interstitial H2 in a-InGaZnO with In:Ga:Zn = 1:2:1 (Fermi level at the conduction band minimum, against H2 gas) was studied in HSE06 hybrid DFT (remark: a learned potential made the glass; not checked against measurements), where its spread (1σ) in formation energy over sites adjacent to voids for H2 that stays intact at charge 0 equals 0.10 eV.
an interstitial H2 molecule in amorphous InGaZnO4 (cooled at 270 K/ps) (Fermi level at the conduction band minimum, against H2 gas) was studied in r2SCAN meta-GGA (remark: a learned potential made the glass; not checked against measurements), where its spread (1σ) in formation energy over sites adjacent to voids for H2 that stays intact at charge 0 equals 0.13 eV.
Within DD-PBE0, one added water molecule (whole or as two hydroxyls) in amorphous In-Ga-Zn oxide (In:Ga:Zn = 3:1:1) (Fermi level at the conduction band minimum, against water vapour) (remark: a learned potential made the glass; not checked against measurements, and a related check on crystals missed; without dispersion) is found to have a standard deviation over sites beside voids of the formation energy (charge 0, as two hydroxyls) of 0.25 eV and a standard deviation over sites beside voids of the formation energy (charge 0, as a whole molecule) of 0.28 eV.
an interstitial N2 molecule in amorphous In-Ga oxide (In:Ga = 3:1) (Fermi level at the conduction band minimum, against N2 gas) was studied in HSE06 (relaxed in HSE06) (remark: a learned potential made the glass; not checked against measurements; without dispersion), where its formation energy SD over void-adjacent sites (net charge 0) equals 0.24 eV.
Within HSE06 hybrid DFT, a molecule of H2 occupying an interstice in an amorphous oxide of In and Ga in the atomic ratio 1:1 (Fermi level at the conduction band minimum, against H2 gas) (remark: a learned potential made the glass; not checked against measurements) is found to have a spread (1σ) in formation energy over sites adjacent to voids for H2 that stays intact at charge 0 of 0.18 eV.
an interstitial O2 molecule in amorphous In-Ga-Zn oxide (In:Ga:Zn = 1:3:6) (Fermi level at the conduction band minimum, against O2 gas) was studied in DD-PBE0 (remark: a learned potential made the glass; not checked against measurements, and a related check on crystals missed; without dispersion), where its formation energy SD over void-adjacent sites (net charge 0) equals 0.42 eV, its formation energy SD over void-adjacent sites (net charge -1) equals 0.28 eV and its formation energy SD over void-adjacent sites (net charge -2) equals 0.45 eV.
Within HISS, one added water molecule (whole or as two hydroxyls) in amorphous In-Zn oxide (In:Zn = 5:1) (Fermi level at the conduction band minimum, against water vapour) (remark: a learned potential made the glass; not checked against measurements, and a related check on crystals missed; without dispersion) is found to have a standard deviation over sites beside voids of the formation energy (charge 0, as two hydroxyls) of 0.25 eV and a standard deviation over sites beside voids of the formation energy (charge 0, as a whole molecule) of 0.43 eV.
a molecule of O2 occupying an interstice in an amorphous oxide of In and Ga in the atomic ratio 2:1 (Fermi level at the conduction band minimum, against O2 gas) was studied in HSE06 (relaxed in HSE06) (remark: a learned potential made the glass; not checked against measurements, and a related check on crystals missed; without dispersion), where its formation energy SD over void-adjacent sites (net charge 0) equals 0.63 eV, its formation energy SD over void-adjacent sites (net charge -1) equals 0.49 eV and its formation energy SD over void-adjacent sites (net charge -2) equals 0.64 eV.
a molecule of H2 occupying an interstice in an amorphous oxide of Ga and Zn in the atomic ratio 1:1 (Fermi level at the conduction band minimum, against H2 gas) was studied in DD-PBE0 (remark: a learned potential made the glass; not checked against measurements), where its spread (1σ) in formation energy over sites adjacent to voids for H2 that stays intact at charge 0 equals 0.10 eV.
interstitial N2 in a-InGaZnO with In:Ga:Zn = 3:1:2 (Fermi level at the conduction band minimum, against N2 gas) was studied in HSE06 (relaxed in HSE06) (remark: a learned potential made the glass; not checked against measurements; without dispersion), where its formation energy SD over void-adjacent sites (net charge 0) equals 0.72 eV.
Within DD-PBE0, a molecule of N2 occupying an interstice in an amorphous oxide of In and Zn in the atomic ratio 1:5 (Fermi level at the conduction band minimum, against N2 gas) (remark: a learned potential made the glass; not checked against measurements; without dispersion) is found to have a formation energy SD over void-adjacent sites (net charge 0) of 0.45 eV.
a molecule of H2 occupying an interstice of the amorphous In2O3 network (Fermi level at the conduction band minimum, against H2 gas) was studied in HSE06 hybrid DFT (remark: a learned potential made the glass; not checked against measurements), where its spread (1σ) in formation energy over sites adjacent to voids for H2 that stays intact at charge 0 equals 0.06 eV.
Within DD-PBE0, a single water molecule incorporated molecularly or as two hydroxyl groups in amorphous indium gallium zinc oxide (In:Ga:Zn = 4:2:3) (Fermi level at the conduction band minimum, against water vapour) (remark: a learned potential made the glass; not checked against measurements, and a related check on crystals missed; without dispersion) is found to have a standard deviation over sites beside voids of the formation energy (charge 0, as two hydroxyls) of 0.34 eV and a standard deviation over sites beside voids of the formation energy (charge 0, as a whole molecule) of 0.20 eV.
a molecule of O2 occupying an interstice in an amorphous oxide of In and Zn in the atomic ratio 1:1 (Fermi level at the conduction band minimum, against O2 gas) was studied in HISS (remark: a learned potential made the glass; not checked against measurements, and a related check on crystals missed; without dispersion), where its formation energy SD over void-adjacent sites (net charge 0) equals 0.73 eV, its formation energy SD over void-adjacent sites (net charge -1) equals 0.29 eV and its formation energy SD over void-adjacent sites (net charge -2) equals 0.20 eV.
Within HISS, a molecule of N2 occupying an interstice in an amorphous oxide of In and Zn in the atomic ratio 1:2 (Fermi level at the conduction band minimum, against N2 gas) (remark: a learned potential made the glass; not checked against measurements; without dispersion) is found to have a formation energy SD over void-adjacent sites (net charge 0) of 0.53 eV.
Within HSE06 hybrid DFT, interstitial O2 in a-InGaZnO with In:Ga:Zn = 1:1:4 (Fermi level at the conduction band minimum, against O2 gas) (remark: a learned potential made the glass; not checked against measurements, and a related check on crystals missed; without dispersion) is found to have a formation energy SD over void-adjacent sites (net charge 0) of 0.32 eV, a formation energy SD over void-adjacent sites (net charge -1) of 0.34 eV and a formation energy SD over void-adjacent sites (net charge -2) of 0.22 eV.
one added water molecule (whole or as two hydroxyls) in amorphous In-Ga oxide (In:Ga = 1:2) (Fermi level at the conduction band minimum, against water vapour) was studied in HSE06 hybrid DFT (remark: a learned potential made the glass; not checked against measurements, and a related check on crystals missed; without dispersion), where its standard deviation over sites beside voids of the formation energy (charge 0, as two hydroxyls) equals 0.49 eV and its standard deviation over sites beside voids of the formation energy (charge 0, as a whole molecule) equals 0.33 eV.
interstitial O2 in a-InGaZnO with In:Ga:Zn = 2:1:3 (Fermi level at the conduction band minimum, against O2 gas) was studied in HSE06 (relaxed in HSE06) (remark: a learned potential made the glass; not checked against measurements, and a related check on crystals missed; without dispersion), where its formation energy SD over void-adjacent sites (net charge 0) equals 0.57 eV, its formation energy SD over void-adjacent sites (net charge -1) equals 0.39 eV and its formation energy SD over void-adjacent sites (net charge -2) equals 0.31 eV.